Computed values

A neutral La vacancy defect (next to 10 Mg and 3 Pt) in orthorhombic CuPtLa2Mg4 (space group Amm2) (pure-element reservoirs, 32-atom supercell) was studied in r2SCAN, where its energy of formation equals 2.6 eV.
Within optB88-vdW, a neutral Ag-on-Nb antisite defect in a sheet of AgNbTaS4 (pure-element reservoirs, 28-atom supercell) (remark: doubtful: it includes the strain energy of another functional's geometry) is found to have an energy of formation of 4.7 eV.
A neutral Pt vacancy defect (5-fold site) in tetragonal SnGa4Pt3Sr2 (space group P-4m2) (pure-element reservoirs, 30-atom supercell) was studied in SOGGA (remark: doubtful: it includes the strain energy of another functional's geometry), where its energy of formation equals 2.2 eV.
Within HSE06, the neutral C interstitial in hexagonal SnNiMg14 (space group P-6m2) (pure-element reservoirs, 32-atom supercell) (remark: doubtful: it includes the strain energy of another functional's geometry) is found to have an energy of formation of 1.0 eV.
A neutral Sn-on-Pt antisite (next to 3 Pt and 3 Sn) in Ba2Pt4InSn (space group P-3m1) (32-atom cell, from the pure elements) was studied in HSE06 (remark: doubtful: it includes the strain energy of another functional's geometry), where its energy of formation equals 0.9 eV.
A neutral As-on-Pd antisite (12-fold site) in CaLaPd5As2 (space group P4/mmm) (36-atom cell, from the pure elements) was studied in r2SCAN, where its energy of formation equals 0.9 eV.
A neutral Ag-on-In antisite defect (next to 3 Ag and 6 In) in trigonal In2Ag3Au3 (space group P3m1) (pure-element reservoirs, 32-atom supercell) was studied in optB88-vdW (remark: doubtful: it includes the strain energy of another functional's geometry), where its energy of formation equals -0.6 eV.
Within MACE-MPA-0 (machine-learned potential), a neutral O vacancy defect (3-fold site) in monoclinic HfKO3 (space group C2/m) (pure-element reservoirs, 40-atom supercell) is found to have an energy of formation of 5.3 eV.
Within HSE06, neutral interstitial Ba in cubic Ba4NaB3N6 (space group Im-3m) (pure-element reservoirs, 28-atom supercell) (remark: doubtful: it includes the strain energy of another functional's geometry) is found to have an energy of formation of 5.7 eV.
Within PET-OMAD-S (machine-learned potential), a neutral Pd-on-La antisite in La2RuPd (space group Fm-3m) (32-atom cell, from the pure elements) is found to have an energy of formation of 2.0 eV.
A neutral Zn-on-Ni antisite defect in monoclinic Zn8Ni4Y (space group C2/m) (pure-element reservoirs, 26-atom supercell) was studied in HSE06 (remark: doubtful: it includes the strain energy of another functional's geometry), where its energy of formation equals 0.3 eV.
Within PET-OMat-S (machine-learned potential), a neutral Na vacancy defect in rhombohedral Pb2IrNaO6 (space group R3) (pure-element reservoirs, 40-atom supercell) is found to have an energy of formation of 3.1 eV.
A neutral In vacancy defect in orthorhombic HfInCuSe4 (space group Imma) (pure-element reservoirs, 28-atom supercell) was studied in PBEsol, where its energy of formation equals 2.7 eV.
Within LDA, a neutral Zn vacancy defect (9-fold site) in tetragonal Zn3Zr2 (space group P4/mbm) (zirconium-rich, 30 atoms/cell) (remark: doubtful: it includes the strain energy of another functional's geometry) is found to have an energy of formation of 1.8 eV.
The neutral H interstitial in hexagonal Ag6Y2Ca (space group P6/mmm) (pure-element reservoirs, 27-atom supercell) was studied in PBEsol, where its energy of formation equals -0.2 eV.
Neutral interstitial Se in trigonal Pt4HfSe10 (space group P-3m1) (pure-element reservoirs, 45-atom supercell) was studied in rev-vdW-DF2 (remark: doubtful: it includes the strain energy of another functional's geometry), where its energy of formation equals 1.6 eV.
Neutral interstitial Mg in orthorhombic MgCa3O4 (space group Pmmm) (pure-element reservoirs, 32-atom supercell) was studied in PBEsol, where its energy of formation equals 5.2 eV.
Within optPBE-vdW, a neutral Ru-on-Ti antisite defect (site 3 of 3) in tetragonal Ru6NbTa2Ti3 (space group I4mm) (pure-element reservoirs, 24-atom supercell) (remark: doubtful: it includes the strain energy of another functional's geometry) is found to have an energy of formation of 1.5 eV.
A neutral Ge-on-Sn antisite defect in tetragonal Sn2GeSi (space group I-42d) (pure-element reservoirs, 32-atom supercell) was studied in PET-OMAD-S (machine-learned potential), where its energy of formation equals 0.0 eV.
A neutral Ni vacancy defect (site 4 of 4) in monoclinic SnNi8La3 (space group Cm) (pure-element reservoirs, 36-atom supercell) was studied in LDA (remark: doubtful: it includes the strain energy of another functional's geometry), where its energy of formation equals 1.1 eV.
Within r2SCAN, a neutral In vacancy (site 1 of 2) in Ti12AgIn3 (space group P4/mmm) (32-atom cell, from the pure elements) is found to have an energy of formation of 3.8 eV.
A neutral Sn vacancy defect in tetragonal Sn2Zr3Sc (space group P-4m2) (pure-element reservoirs, 24-atom supercell) was studied in r2SCAN, where its energy of formation equals 4.0 eV.
Neutral interstitial Te in hexagonal Y8Te (space group P-62m) (yttrium-rich, 27 atoms/cell) was studied in HSE06 (remark: doubtful: it includes the strain energy of another functional's geometry), where its energy of formation equals 2.4 eV.
Neutral interstitial Y in monoclinic Pt4Y3Ge4 (space group C2/m) (pure-element reservoirs, 33-atom supercell) was studied in PBEsol, where its energy of formation equals 2.4 eV.
A neutral In vacancy (site 3 of 3) in InAlP2 (space group Cm) (36-atom cell, from the pure elements) was studied in r2SCAN, where its energy of formation equals 3.6 eV.
A neutral Rh vacancy defect in cubic Ni4RhSc (space group F-43m) (pure-element reservoirs, 24-atom supercell) was studied in LDA (remark: doubtful: it includes the strain energy of another functional's geometry), where its energy of formation equals 1.6 eV.
Within PET-OMAD-S (machine-learned potential), neutral interstitial Ge in trigonal Al3AgLa3Ge2 (space group P31m) (pure-element reservoirs, 27-atom supercell) is found to have an energy of formation of 1.1 eV.
A neutral vanadium-on-W antisite defect (next to 4 S and 2 Se) in monoclinic VW3S7Se (space group Pm) (pure-element reservoirs, 24-atom supercell) was studied in LDA (remark: doubtful: it includes the strain energy of another functional's geometry), where its energy of formation equals 0.0 eV.
A neutral Y-on-K antisite (site 1 of 2) in K2YSbS4 (space group P2/m) (32-atom cell, from the pure elements) was studied in PET-OMat-S (machine-learned potential), where its energy of formation equals -0.1 eV.
A neutral N vacancy defect (site 2 of 3) in monoclinic Ga2NP (space group Cm) (pure-element reservoirs, 24-atom supercell) was studied in BEEF-vdW (remark: doubtful: it includes the strain energy of another functional's geometry), where its energy of formation equals 1.9 eV.
Within HSE06, a neutral N vacancy defect (site 1 of 2) in hexagonal InZr4N3 (space group P63/mmc) (pure-element reservoirs, 48-atom supercell) (remark: doubtful: it includes the strain energy of another functional's geometry) is found to have an energy of formation of 3.5 eV.
A neutral Ga-on-In antisite defect (site 2 of 2) in tetragonal Al2Ga3In3P8 (space group P-4) (pure-element reservoirs, 32-atom supercell) was studied in MACE-MPA-0 (machine-learned potential), where its energy of formation equals -0.3 eV.